DFT results

When the decomposition of adsorbed cyclo[CH2CH2CHCHCH] to adsorbed cyclopentadiene and adsorbed H on Rh(100) is calculated with RPBE//rev-vdW-DF2, the activation barrier relative to the adsorbed reactant is 0.35 eV.

We ran rev-vdW-DF2 on the reaction N2O* → NO* + N* on Ir(111) precovered with 7.8 Cl per nm² (1.03 nm² cell) (remark: this method missed its lab check on clean surfaces' barriers; the search may have missed a lower arrangement of the layer; an earlier saddle may be higher) and found that its activation barrier relative to the adsorbed reactant is 0.98 eV and its transition-state energy referenced to the vapor-phase reactant is 0.81 eV.

When the H2O2* → 2 OH* step on Mo(110) bearing an adlayer of 4.5 N(CH3)2/nm² (1.12 nm² cell) is calculated with optB88-vdW//rev-vdW-DF2 (remark: the same calculation in rev-vdW-DF2 missed its lab check on clean surfaces' barriers; the layer rearranges into a higher form than its reference, and a lower one may exist; only an estimate, as no saddle converged; the top lies below the separated reactants or products), the activation barrier relative to the adsorbed reactant is -0.11 eV and the activation energy of the reverse reaction from the separately adsorbed products is 5.05 eV.

When the conversion of adsorbed N2O to adsorbed NO plus adsorbed nitrogen on Ru(0001) covered beforehand by 2.9 TMM per nm² (1.02 nm² cell, tmm: trimethylenemethane) is calculated with RPBE//rev-vdW-DF2 (remark: the reactant is unbound in this method, so this means little), the activation barrier relative to the adsorbed reactant is 0.19 eV.